Simulation summary

formula; case; theory; remark; result
heavily doped InP (F-43m) with 1.56% substitution of In by Ca ([Ca] = 3.1×10²⁰ cm⁻³); periodic array of neutral dopants, at the undoped r2SCAN+rVV10 lattice, no spin-orbit coupling; TASK on r2SCAN geometries; not checked against measurements; "ΔE_V on doping (host-core aligned) 0.023 eV; spectral weight retained by the valence band edge 96 %; Ca character at the top of the valence band 1.1 %; energy shift of the bottom of the conduction band on doping, with the cores of the host atoms lined up 0.039 eV; spectral weight retained by the conduction band edge 96 %; Ca character of the CBM 0.0 %"
hexagonal SiC (4H, P6₃mc) with 1.3×10²¹ O atoms/cm³ occupying 2.78% of the C positions; periodic array of neutral dopants, site beside 4 Si (quasi-cubic), at the undoped r2SCAN lattice, site symmetry m, no spin-orbit coupling; TASK on r2SCAN geometries; "not checked against measurements; another form is close in energy, and other methods may prefer it"; "ΔE_V on doping (host-core aligned) -0.082 eV; spectral weight retained by the valence band edge 91 %; O character at the top of the valence band 1.0 %; energy shift of the bottom of the conduction band on doping, with the cores of the host atoms lined up -0.016 eV; spectral weight retained by the conduction band edge 93 %; O character of the CBM 1.1 %"
Zn2SnO4 (P4122) doped with Si on 3.12% of the Zn sites (7.7×10²⁰ cm⁻³); periodic array of neutral dopants, site beside 4 O, at the undoped r2SCAN lattice, site symmetry 2, no spin-orbit coupling; LAK on r2SCAN geometries; "not checked against measurements; another form is close in energy, and other methods may prefer it"; "ΔE_V on doping (host-core aligned) -0.019 eV; spectral weight retained by the valence band edge 91 %; Si character at the top of the valence band 0.0 %; energy shift of the bottom of the conduction band on doping, with the cores of the host atoms lined up -0.117 eV; spectral weight retained by the conduction band edge 98 %; Si character of the CBM 0.9 %"
heavily doped GaSb (F-43m) with 1.56% substitution of Ga by Si ([Si] = 2.7×10²⁰ cm⁻³); periodic array of neutral dopants, at the undoped r2SCAN+rVV10 lattice, no spin-orbit coupling; LAK on r2SCAN geometries; not checked against measurements; "ΔE_V on doping (host-core aligned) -0.026 eV; spectral weight retained by the valence band edge 99 %; Si character at the top of the valence band 0.1 %; energy shift of the bottom of the conduction band on doping, with the cores of the host atoms lined up -0.116 eV; spectral weight retained by the conduction band edge 61 %; Si character of the CBM 5.5 %"
MoS2 (2H polytype, P63/mmc) containing 3.7×10²⁰ Re atoms per cm³ on 2% of its Mo lattice sites; bulk layered crystal, periodic array of neutral dopants, at the undoped r2SCAN+rVV10 lattice, no spin-orbit coupling; r2SCAN on r2SCAN+rVV10 geometries; not checked against measurements; "ΔE_V on doping (host-core aligned) -0.018 eV; spectral weight retained by the valence band edge 99 %; Re character at the top of the valence band 1.0 %; energy shift of the bottom of the conduction band on doping, with the cores of the host atoms lined up -0.032 eV; spectral weight retained by the conduction band edge 95 %; Re character of the CBM 7.7 %"
zinc-blende SiC (3C, F-43m) containing 7.6×10²⁰ Se atoms/cm³ in place of 1.56% of the C atoms; periodic array of neutral dopants, at the undoped r2SCAN lattice, no spin-orbit coupling; HSE06 on r2SCAN geometries; not checked against measurements; "ΔE_V on doping (host-core aligned) -0.039 eV; spectral weight retained by the valence band edge 99 %; Se character at the top of the valence band 1.1 %; energy shift of the bottom of the conduction band on doping, with the cores of the host atoms lined up -0.162 eV; spectral weight retained by the conduction band edge 98 %; Se character of the CBM 1.7 %"
cubic SrTiO3 (Pm-3m) with a 3.7% Y fraction on the Sr sublattice (6.2×10²⁰ cm⁻³); periodic array of neutral dopants, at the undoped r2SCAN lattice, no spin-orbit coupling; TASK on r2SCAN geometries; "not checked against measurements; forms that distort the whole host were lower"; "ΔE_V on doping (host-core aligned) -0.026 eV; spectral weight retained by the valence band edge 99 %; Y character at the top of the valence band 0.1 %; energy shift of the bottom of the conduction band on doping, with the cores of the host atoms lined up 0.045 eV; spectral weight retained by the conduction band edge 100 %; Y character of the CBM 0.2 %"
hexagonal SiC (4H, P6₃mc) with 3.0×10²¹ Ti atoms/cm³ occupying 6.25% of the Si positions; periodic array of neutral dopants, site beside 4 C (quasi-cubic), at the undoped r2SCAN lattice, site symmetry 3m, no spin-orbit coupling; r2SCAN; "not checked against measurements; another form is close in energy, and other methods may prefer it"; "ΔE_V on doping (host-core aligned) -0.137 eV; spectral weight retained by the valence band edge 86 %; Ti character at the top of the valence band 1.0 %; energy shift of the bottom of the conduction band on doping, with the cores of the host atoms lined up -0.057 eV; spectral weight retained by the conduction band edge 77 %; Ti character of the CBM 31 %"
Ge (Fd-3m) with Be on 0.781% of the Ge sites (3.4×10²⁰ cm⁻³); periodic array of neutral dopants, at the undoped r2SCAN lattice, no spin-orbit coupling, conduction band edge taken at L; LAK on r2SCAN geometries; not checked against measurements; "ΔE_V on doping (host-core aligned) 0.093 eV; spectral weight retained by the valence band edge 96 %; Be character at the top of the valence band 1.4 %; energy shift of the bottom of the conduction band on doping, with the cores of the host atoms lined up 0.043 eV; spectral weight retained by the conduction band edge 98 %; Be character of the CBM 0.1 %"
hexagonal SiC (4H, P6₃mc) with 3.0×10²¹ Cd atoms/cm³ occupying 6.25% of the C positions; periodic array of neutral dopants, site beside 4 Si (hexagonal), at the undoped r2SCAN lattice, site symmetry 3m, no spin-orbit coupling; r2SCAN; "not checked against measurements; the structure may be peculiar to so small a cell; another form is close in energy, and other methods may prefer it"; "ΔE_V on doping (host-core aligned) -0.265 eV; spectral weight retained by the valence band edge 71 %; Cd character at the top of the valence band 0.3 %"
rutile GeO2 (P42/mnm) containing 2.2×10²¹ cm⁻³ substitutional Sn on Ge sites (6.25% site fraction); periodic array of neutral dopants, at the undoped r2SCAN lattice, no spin-orbit coupling; HSE06 on r2SCAN geometries; not checked against measurements; "ΔE_V on doping (host-core aligned) -0.024 eV; spectral weight retained by the valence band edge 99 %; Sn character at the top of the valence band 0.0 %; energy shift of the bottom of the conduction band on doping, with the cores of the host atoms lined up 0.118 eV; spectral weight retained by the conduction band edge 99 %; Sn character of the CBM 3.2 %"
P-4m2 InAlP2 doped with 1.4×10^21 cm^-3 O on P sites (6.25% substitution); ordered alloy, periodic array of neutral dopants, at the undoped r2SCAN lattice, no spin-orbit coupling; r2SCAN; not checked against measurements; "ΔE_V on doping (host-core aligned) -0.105 eV; spectral weight retained by the valence band edge 80 %; O character at the top of the valence band 1.3 %; E_v(minority spin) − E_v(majority spin) 0.021 eV; energy shift of the bottom of the conduction band on doping, with the cores of the host atoms lined up 0.149 eV; spectral weight retained by the conduction band edge 75 %"
heavily doped SiGe (F-43m) with 1.56% substitution of Ge by Pb ([Pb] = 3.7×10²⁰ cm⁻³); ordered alloy, periodic array of neutral dopants, at the undoped r2SCAN lattice, no spin-orbit coupling; TASK on r2SCAN geometries; not checked against measurements; "ΔE_V on doping (host-core aligned) 0.030 eV; spectral weight retained by the valence band edge 98 %; Pb character at the top of the valence band 2.1 %; energy shift of the bottom of the conduction band on doping, with the cores of the host atoms lined up -0.002 eV; spectral weight retained by the conduction band edge 99 %; Pb character of the CBM 1.1 %"
P63mc phase of ZnO incorporating 2.6×10²¹ V atoms per cm³ in place of 6.25% of its Zn atoms; periodic array of neutral dopants, at the undoped r2SCAN lattice, no spin-orbit coupling; HSE06 on r2SCAN geometries; not checked against measurements; "ΔE_V on doping (host-core aligned) -0.045 eV; spectral weight retained by the valence band edge 74 %; V character at the top of the valence band 0.2 %; energy shift of the bottom of the conduction band on doping, with the cores of the host atoms lined up -0.229 eV; spectral weight retained by the conduction band edge 99 %; V character of the CBM 2.0 %"
GaAlAs2 (P-4m2) with C on 1.56% of the As sites (3.4×10²⁰ cm⁻³); ordered alloy, periodic array of neutral dopants, at the undoped r2SCAN lattice, no spin-orbit coupling; LAK on r2SCAN geometries; not checked against measurements; "ΔE_V on doping (host-core aligned) 0.028 eV; spectral weight retained by the valence band edge 99 %; C character at the top of the valence band 1.0 %; energy shift of the bottom of the conduction band on doping, with the cores of the host atoms lined up 0.003 eV; spectral weight retained by the conduction band edge 98 %; C character of the CBM 1.1 %"
Fd-3m Si_(1−x)In_x with x = 0.781% (3.9×10²⁰ substitutional In atoms per cm³); periodic array of neutral dopants, at the undoped r2SCAN lattice, no spin-orbit coupling; HSE06 on r2SCAN geometries; not checked against measurements; "ΔE_V on doping (host-core aligned) 0.172 eV; spectral weight retained by the valence band edge 76 %; In character at the top of the valence band 8.2 %; energy shift of the bottom of the conduction band on doping, with the cores of the host atoms lined up 0.024 eV; spectral weight retained by the conduction band edge 99 %; In character of the CBM 0.7 %"
Zn2SnO4 (P4122) doped to 1.5×10²¹ cm⁻³ with W on the Zn sublattice (6.25% of sites); periodic array of neutral dopants, site beside 6 O, at the undoped r2SCAN lattice, site symmetry 2, no spin-orbit coupling; HSE06 on r2SCAN geometries; not checked against measurements; "ΔE_V on doping (host-core aligned) -0.093 eV; spectral weight retained by the valence band edge 84 %; W character at the top of the valence band 0.3 %; energy shift of the bottom of the conduction band on doping, with the cores of the host atoms lined up -0.151 eV; spectral weight retained by the conduction band edge 81 %; W character of the CBM 9.7 %"
heavily doped InSb (F-43m) with 3.12% substitution of Sb by N ([N] = 4.5×10²⁰ cm⁻³); periodic array of neutral dopants, at the undoped r2SCAN+rVV10 lattice, no spin-orbit coupling; r2SCAN; "not checked against measurements; the doped cell's gap is inverted; the doped cell is a semimetal"; "ΔE_V on doping (host-core aligned) -0.038 eV; spectral weight retained by the valence band edge 92 %; N character at the top of the valence band 1.1 %; energy shift of the bottom of the conduction band on doping, with the cores of the host atoms lined up -0.550 eV; spectral weight retained by the conduction band edge 62 %; N character of the CBM 3.3 %"
Fd-3m Si_(1−x)Be_x with x = 1.56% (7.7×10²⁰ substitutional Be atoms per cm³); periodic array of neutral dopants, at the undoped r2SCAN lattice, no spin-orbit coupling; HSE06 on r2SCAN geometries; not checked against measurements; "ΔE_V on doping (host-core aligned) 0.263 eV; spectral weight retained by the valence band edge 90 %; Be character at the top of the valence band 5.4 %; energy shift of the bottom of the conduction band on doping, with the cores of the host atoms lined up 0.097 eV; spectral weight retained by the conduction band edge 99 %; Be character of the CBM 0.5 %"
WS2 (2H polytype, P63/mmc) containing 7.7×10²⁰ Ti atoms per cm³ on 4.17% of its W lattice sites; bulk layered crystal, periodic array of neutral dopants, at the undoped r2SCAN+rVV10 lattice, no spin-orbit coupling; TASK on r2SCAN+rVV10 geometries; "not checked against measurements; its carriers just fill a band of the ordered array, and might be free in a random alloy"; "ΔE_V on doping (host-core aligned) 0.181 eV; spectral weight retained by the valence band edge 88 %; Ti character at the top of the valence band 5.9 %; energy shift of the bottom of the conduction band on doping, with the cores of the host atoms lined up 0.056 eV; spectral weight retained by the conduction band edge 95 %; Ti character of the CBM 0.7 %"
InGaZnO4 (R3m) with La on 6.25% of the Ga sites (7.7×10²⁰ cm⁻³); crystal with Ga and Zn in separate layers, periodic array of neutral dopants, at the undoped r2SCAN lattice, no spin-orbit coupling; LAK on r2SCAN geometries; not checked against measurements; "ΔE_V on doping (host-core aligned) 0.017 eV; spectral weight retained by the valence band edge 96 %; La character at the top of the valence band 0.1 %; energy shift of the bottom of the conduction band on doping, with the cores of the host atoms lined up 0.099 eV; spectral weight retained by the conduction band edge 94 %; La character of the CBM 0.5 %"
GaAs (F-43m) with Y on 3.12% of the Ga sites (6.9×10²⁰ cm⁻³); periodic array of neutral dopants, at the undoped r2SCAN lattice, no spin-orbit coupling; r2SCAN; not checked against measurements; "ΔE_V on doping (host-core aligned) -0.057 eV; spectral weight retained by the valence band edge 97 %; Y character at the top of the valence band 3.5 %; energy shift of the bottom of the conduction band on doping, with the cores of the host atoms lined up 0.027 eV; spectral weight retained by the conduction band edge 90 %; Y character of the CBM 0.1 %"
diamond:Ge (Fd-3m host, 0.781% Ge occupancy of the C sites, 1.4×10²¹ dopants per cm³); periodic array of neutral dopants, at the undoped r2SCAN lattice, no spin-orbit coupling; HSE06 on r2SCAN geometries; not checked against measurements; "ΔE_V on doping (host-core aligned) 0.126 eV; spectral weight retained by the valence band edge 91 %; Ge character at the top of the valence band 4.2 %; energy shift of the bottom of the conduction band on doping, with the cores of the host atoms lined up -0.013 eV; spectral weight retained by the conduction band edge 98 %; Ge character of the CBM 2.2 %"